(010) Al₃Au₂RhZrHf₂ surface in Amm2, 5.8 Å film by r²SCAN+SOC (remark: doubtful: it includes the strain energy of another functional's geometry) → surface energy per unit area 2.13 J m⁻²
Sc2ZnAl2 in P4/mbm, (100) surface, 13.1 Å film by HSE12s (remark: doubtful: it includes the strain energy of another functional's geometry) → surface energy per unit area 1.59 J m⁻²